First-principles data

θ-Al2Cu (I4/mcm), Ti substituting for Cu, 12.5% Ti by TM -> average DOS within approximately ±0.4 eV of the Fermi level 0.386 states/eV per atom
HfNi4Al3 (R-3m), Cd substituting for Al (8-fold site), 1 in 12 by hybrid DFT (HSE06) -> average DOS within approximately ±0.4 eV of the Fermi level 0.350 states/eV per atom
Zr₆AlTe₂ (P31m, trigonal) by DFT (PBEsol) -> average DOS within approximately ±0.4 eV of the Fermi level 0.759 states/eV per atom
Co₅Ge (Cmmm, orthorhombic), neutral vacancy on the cobalt sublattice (site 1 of 3), 36-atom simulation cell by DFT (r2SCAN) -> average DOS within approximately ±0.4 eV of the Fermi level 0.762 states/eV per atom, spin polarization around the Fermi energy -58.10 %, net spin magnetic moment per cell 49.78 μ_B, maximum local spin moment 1.927 μ_B
LaY₂Pd₉ (P4/mmm, tetragonal), neutral palladium self-interstitial, 24-atom simulation cell by r2SCAN+D3(BJ) -> average DOS within approximately ±0.4 eV of the Fermi level 0.327 states/eV per atom
V₄PdS₈ (I4̄m2, tetragonal), neutral interstitial oxygen, 26-atom simulation cell by DFT (r2SCAN) -> average DOS within approximately ±0.4 eV of the Fermi level 0.422 states/eV per atom, spin polarization around the Fermi energy 43.68 %, net spin magnetic moment per cell 8.893 μ_B, maximum local spin moment 1.455 μ_B
L12 FePd₃, nickel at the iron position, dopant: Ni, 12.5% by hybrid DFT (HSE06) -> average DOS within approximately ±0.4 eV of the Fermi level 0.453 states/eV per atom, spin polarization around the Fermi energy -39.39 %, net spin magnetic moment per cell 34.69 μ_B, maximum local spin moment 3.839 μ_B
Pd2Ag5 (C2/m) by DFT (PBEsol) -> average DOS within approximately ±0.4 eV of the Fermi level 0.288 states/eV per atom
Cu₁₅In₄ (P4/mmm, tetragonal) by HISS -> average DOS within approximately ±0.4 eV of the Fermi level 0.234 states/eV per atom
WPdNi6 (P4/mmm), Pt substituting for Pd, 1 in 4 by optB88-vdW -> average DOS within approximately ±0.4 eV of the Fermi level 1.028 states/eV per atom
Ba5SbP2 (Fmmm), neutral P vacancy, 32-atom cell by hybrid DFT (HSE06) -> average DOS within approximately ±0.4 eV of the Fermi level 0.517 states/eV per atom
VIr₆Rh (P4/mmm, tetragonal) by DFT (r2SCAN) -> average DOS within approximately ±0.4 eV of the Fermi level 0.884 states/eV per atom
Ca₂Ir₃Rh (R3̄m, rhombohedral) by DFT (PBEsol) -> average DOS within approximately ±0.4 eV of the Fermi level 0.947 states/eV per atom
La₂Pd₃AuSb₄ (C222, orthorhombic), lead at the antimony position (site 2 of 3), 1-in-12 replacement by hybrid DFT (HSE06) -> average DOS within approximately ±0.4 eV of the Fermi level 0.313 states/eV per atom
Co₅Ni₃ (Cmmm, orthorhombic) by DFT (PBEsol) -> average DOS within approximately ±0.4 eV of the Fermi level 1.104 states/eV per atom, spin polarization around the Fermi energy -65.21 %, maximum local spin moment 1.702 μ_B
MgRh4ZnGa2 (P4/mmm), neutral Ga vacancy (site 2 of 2), 32-atom cell by EV93 -> average DOS within approximately ±0.4 eV of the Fermi level 0.479 states/eV per atom
Sc₂Se (Pnma, orthorhombic) by vdW-DF3-opt1 -> average DOS within approximately ±0.4 eV of the Fermi level 0.955 states/eV per atom
ordered Zr₁.₅Ti₁.₅TaSi₄ (Pm, monoclinic), neutral vacancy on the zirconium sublattice (site 1 of 3), 32-atom simulation cell by DFT (PBEsol) -> average DOS within approximately ±0.4 eV of the Fermi level 0.436 states/eV per atom
TaMnIr₂ (P4/mmm, tetragonal), gold at the iridium position, 1-in-16 replacement by DFT (r2SCAN) -> average DOS within approximately ±0.4 eV of the Fermi level 0.560 states/eV per atom, spin polarization around the Fermi energy -30.05 %, net spin magnetic moment per cell 28.12 μ_B, maximum local spin moment 3.696 μ_B
TaW₃S₄Se₄ (Cm, monoclinic), antimony at the selenium position (site 1 of 4), dopant: Sb, 25% by OFR2 -> average DOS within approximately ±0.4 eV of the Fermi level 0.248 states/eV per atom
V2Nb3Ta2C7 (R3m), N substituting for C (site 5 of 7), 14.3% N by rev-vdW-DF2 -> average DOS within approximately ±0.4 eV of the Fermi level 0.462 states/eV per atom
Nb₆RhAu (Pm3̄, cubic), neutral vacancy on the gold sublattice, 32-atom simulation cell by DFT (r2SCAN) -> average DOS within approximately ±0.4 eV of the Fermi level 0.962 states/eV per atom
Au₅Ag₄ (I4/mmm, tetragonal), neutral vacancy on the silver sublattice, 27-atom simulation cell by r2SCAN+SOC -> average DOS within approximately ±0.4 eV of the Fermi level 0.249 states/eV per atom
ordered FeCoPd₂As₁.₅P₀.₅ (Fmm2, orthorhombic) by BLYP -> average DOS within approximately ±0.4 eV of the Fermi level 0.838 states/eV per atom
V3Mo3B4 (C2), Mn substituting for V (12-fold site), 1 in 9 by DFT (PBEsol) -> average DOS within approximately ±0.4 eV of the Fermi level 0.470 states/eV per atom, spin polarization around the Fermi energy 2.89 %, net spin magnetic moment per cell 2.08 μ_B, maximum local spin moment 1.704 μ_B
Cu₅Al (P3m1, trigonal), zinc at the aluminum position (site 1 of 2), dopant: Zn, 25% by DFT (PBEsol) -> average DOS within approximately ±0.4 eV of the Fermi level 0.310 states/eV per atom
Ir₃Rh₃Ti₂ (Pmmm, orthorhombic) by DFT (r2SCAN) -> average DOS within approximately ±0.4 eV of the Fermi level 0.754 states/eV per atom
TiTaMo₂ (P4/mmm, tetragonal), niobium at the tantalum position, 1-in-8 replacement by mBEEF -> average DOS within approximately ±0.4 eV of the Fermi level 1.181 states/eV per atom
Ag₅Al₄ (I4/mmm, tetragonal) by DFT (LDA) -> average DOS within approximately ±0.4 eV of the Fermi level 0.349 states/eV per atom
NbRu₂Fe (P4/mmm, tetragonal) by r2SCAN+rVV10 -> average DOS within approximately ±0.4 eV of the Fermi level 0.561 states/eV per atom, spin polarization around the Fermi energy -26.08 %, maximum local spin moment 3.444 μ_B
Sc₁₂Ga₂AlZn (Imm2, orthorhombic) by DFT (r2SCAN) -> average DOS within approximately ±0.4 eV of the Fermi level 1.270 states/eV per atom, mixing enthalpy with respect to P6̄m2 Sc₆GaAl and P6̄m2 Sc₆GaZn 0.155 meV per atom
ordered Sn₀.₂Ge₀.₈ (Cm, monoclinic), aluminum at the tin position (site 1 of 2), 1-in-6 replacement by DFT (PBEsol) -> average DOS within approximately ±0.4 eV of the Fermi level 0.144 states/eV per atom